First-principles data

* Si(100)-(2×1), with one H on each dimer atom, reaction Si-H* + ZrI4 → Si-ZrI3* + HI (ligand exchange on a hydrogen-ended surface), 1.18 nm² cell: HSE06-D3(BJ)//r²SCAN+rVV10 (remark: not checked against measurements) adsorption energy before reaction (negative if bound) -0.83 eV, reaction energy (from the separated reactants to the separated products) 0.83 eV, reaction energy (from the separated reactants to the adsorbed products, before desorption) 0.57 eV, desorption energy of the gaseous product 0.26 eV
* β-phase Si₃N₄ (101̄0) surface functionalized with NH₂ at 4.5 groups/nm² and NH at 4.5 groups/nm², etch step (*N)SiF3 + HF(g) → *NH + SiF4(g) (HF breaking the last Si-N back bond, with a neighbouring group of the surface as the proton's relay; once the site has reacted with 2 HF; the site also has a dative bond to *NH2), 1.32 nm² cell: HSE06-D3(BJ)//r²SCAN+rVV10 with a ωB97M-V cluster correction (remark: not checked against measurements) adsorption energy before reaction (negative if bound) -0.78 eV, reaction energy (from the separated reactants to the separated products) -0.31 eV, reaction energy (from the separated reactants to the adsorbed products, before desorption) -0.73 eV, desorption energy of the gaseous product 0.41 eV
* a-SiO₂ surface, F surface density 4.1 nm⁻², etch step (*O)3SiF + Cl(g) → (*O)2SiClF + *O• (Cl• breaking the Si-O back bond, from the Si side), at a site where one Si atom starts bonded to F at 1.56, O at 1.61, O at 1.62, O at 1.63 Å, 1.45 nm² cell: r²SCAN+rVV10 (remark: not checked against measurements; one patch of a glass that a learned potential made; one site of one small amorphous model; the surface is metastable, as it has a lower form; without the halogen atom's spin-orbit coupling) adsorption energy before reaction (negative if bound) -0.37 eV, reaction energy (from the separated reactants to the product) 0.76 eV, reaction energy (from the separated reactants to the product, at the best site found) 0.17 eV
* clean monoclinic HfO₂(1̄11), reaction WF6 → WF5* + F* (dissociative adsorption), 1.31 nm² cell: ωB97M-V//r²SCAN+rVV10 (remark: not checked against measurements) adsorption energy before reaction (negative if bound) -2.78 eV, reaction energy (from the separated reactants to the product) -2.80 eV, reaction energy (from the separated reactants to the product, at the best site found) -3.00 eV
* H-passivated Ge(111), reaction GaCH3(g) + H* → GaH(CH3)* (insertion in a surface bond) at a surface Ge atom, 1.25 nm² cell: RPBE//r²SCAN+rVV10 (remark: not checked against measurements) adsorption energy before reaction (negative if bound) 0.25 eV, reaction energy (from the separated reactants to the product) -0.86 eV
* hydrogen-terminated Si(001)-2×1 surface, reaction GeCl4(g) + H* → GeCl3* + HCl(g) (exchange with a surface group; the two bonds swap partners) at a surface Ge atom next to Ge, 2.36 nm² cell: r²SCAN+rVV10 (remark: not checked against measurements) adsorption energy before reaction (negative if bound) -0.33 eV, reaction energy (from the separated reactants to the separated products) -0.44 eV
* 3C-SiC(001)-2×1 with the rest of the surface covered by H, reaction C2H4(g) → C2H4* (addition to dangling bonds; one C atom bonds to the bare site) at a bare Si atom, a neighbouring Si bears H, 1.52 nm² cell: rev-vdW-DF2//r²SCAN+rVV10 (remark: not checked against measurements) adsorption energy before reaction (negative if bound) -0.19 eV, reaction energy (from the separated reactants to the product) -0.64 eV
* hydroxylated bixbyite In₂O₃(111) surface with a bridging OH density of 3.4 nm⁻², reaction O-SnI3* + H2O → O-SnI2(OH)* + HI (co-reactant's ligand exchange; following O-H* + SnI4 → O-SnI3* + HI; the grafted Sn is bonded to one O and one OH of the surface), 1.78 nm² cell: RPBE//r²SCAN+rVV10 (remark: not checked against measurements) adsorption energy before reaction (negative if bound) -0.43 eV, reaction energy (from the separated reactants to the separated products) 0.70 eV, reaction energy (from the separated reactants to the adsorbed products, before desorption) 0.77 eV, desorption energy of the gaseous product -0.07 eV